r2SCAN molecular dynamics predicts that one impact of a neutral 35 eV Ar atom on slab of Si0.5Ge0.5(100)-(2×1) with one Cl at each end of every surface dimer (0° incidence (along the normal), aimed 0.1 Å from the top Si atom, passing an Cl 1.9 Å above the top at 0.64 Å and an Si at the top at 0.10 Å, slab temperature 0 K) (remark: the slab is thin for this impact; one trajectory, not a mean) has a maximum depth d_max of Ar below the topmost host atom (negative above it) of -1.66 Å.